Calculated properties

[DFT-PBEsol] Zr₇C₃N₄ (C2/m, No. 12) (remark: doubtful: it includes the strain energy of another functional's geometry): energy of formation = -1.71 eV per atom
[DFT-r2SCAN] ScInAlN₃ (P3m1, No. 156), P3m1 order with 17% unlike pairs: energy of formation = -1.08 eV per atom
[SCAN] SnGe₃Se₃Te (Pm, No. 6) (remark: doubtful: it includes the strain energy of another functional's geometry): energy of formation = -0.17 eV per atom
[WC] Al2PSb (P4/mmm): energy of formation = -0.03 eV per atom
[RPBE] Ta5NbN3 (Cm) (remark: doubtful: it includes the strain energy of another functional's geometry): energy of formation = -0.81 eV per atom
[PET-MAD-S 1.6 (machine-learned potential)] Nb2S5 (Cmmm): energy of formation = -0.76 eV per atom
[SevenNet-l3i5 (machine-learned potential)] ordered W₀.₅Mo₀.₅C (Pmm2, No. 25): energy of formation = -0.20 eV per atom
[DFT (LDA)] CoSnS3 (R3c), spins ferromagnetic (remark: doubtful: it includes the strain energy of another functional's geometry): energy of formation = -0.46 eV per atom